Computed values

Within PBEsol ΔSCF on r2SCAN+rVV10 geometries, a surface Zr atom (bonded to 6 O, and to N of the adsorbate; 0.8 Å below the adsorbate-free surface's top heavy atom; one of 2 alike) beside intact adsorbed Zr(NMe2)4 on ZrO2(-111) (monoclinic, clean surface) (surface coverage 0.75 nm⁻²) (remark: its lab check passed, but had no case like this; at best metastable, as a reacted form is lower; less sure for a transition metal in a compound) is found to have a binding energy offset of the zirconium 3d5/2 photoemission peak from the substrate's own peak of -0.28 eV.